DFT results

P_Ni substitution at the Σ3 (112)[1-10] STGB in CsCl-type NiAl (4.98 solute atoms per nm²) was studied in r²SCAN + Landauer transport (remark: this method missed its lab check on pure metals' clean boundaries; the solute changed the boundary's structure; may not be converged), where its change in specific resistance relative to the clean grain boundary equals 0.985 fΩ m², its resistance-area product equals 1.28 fΩ m², its average probability of electron reflection equals 57.2 % and its Landauer–Büttiker conductance per unit area equals 0.4482 ×10¹⁵ S/m².
substitutional Co on the Cu sublattice at the (211) twin boundary in θ-CuAl2 (substituting for Cu 3.1 Å from the boundary plane, one solute atom per 0.74 nm²) was studied in r²SCAN (remark: not checked against measurements), where its ΔE_seg from a substitutional site in bulk CuAl2 (negative = attractive) equals -0.32 eV.
An O atom (bonded to 1 In, 2 Ga and 1 Zn; 2.66 Å from the defect) at an O vacancy (charge 0; the missing O was bonded to 1 In, 1 Ga and 1 Zn; nearest metals In at 1.7 Å, Zn at 2.0 Å, Ga at 2.1 Å, Zn at 2.8 Å and Ga at 3.1 Å) in amorphous InGaZnO4 cooled from the melt at 3 K/ps was studied in LAK on r²SCAN geometries (remark: such values missed their lab check; a learned potential made the glass; it may ionize in a larger cell), where its NQCC C_Q for ¹⁷O equals -4.21 MHz.
CH3CHCHC* dissociation to CH3CCHC* + H* on the NiSi(111) surface exposing both Ni and Si was studied in harmonic transition-state theory on rev-vdW-DF2 (remark: this method missed its lab check on barriers), where its log10(kf/s⁻¹) at 200 °C equals 6.4, its log10(kf/s⁻¹) at 300 °C equals 7.6, its log10(kf/s⁻¹) at 400 °C equals 8.4 and its log10 of the reverse rate coefficient in s⁻¹ per surface site at 300 °C, for unit coverages of the reacting species equals 2.9.
Within HSE06, interstitial O in amorphous Ga-Zn oxide (Ga:Zn = 2:1) (at a site where it rests at charge 0 as a peroxide ion, with O bonded to Ga at 1.89 Å, Zn at 2.10 Å, and O bonded to Ga at 1.95 Å, Zn at 2.16 Å, Zn at 2.22 Å, Fermi level at the conduction band minimum, against ½O2) (remark: a learned potential made the glass; not checked against measurements, and a related check on crystals missed; a single hole may be bound too weakly; one site in one model) is found to have an E_f (q = -1) of -0.19 eV.
the gas-phase dissociative electron attachment e⁻ + CBrI2 → CI2 + Br⁻ was studied in CCSD(T)//ωB97X-D3(BJ) (remark: not checked against measurements), where its thermochemical threshold at 0 K equals -0.90 eV.
Within ωB97X-D3(BJ), gaseous Ir(C2H5)(CO)2 is found to have a total dipole moment of 3.21 D.
Within RPBE//rev-vdW-DF2, Mo(CO)2* dissociation into Mo(CO)* and CO* on N-precovered Mo(110) (10.7 N/nm²) (1.12 nm² cell) (remark: the layer has a lower arrangement that the search missed; the barrier may be too high, as the path starts above the reactants' lowest state; the surface itself rearranges; the layer rearranges into a higher form than its reference, and a lower one may exist; the clean surface's value is doubtful) is found to have a change in transition-state energy from the clean surface, with both energies relative to the gas of 2.37 eV.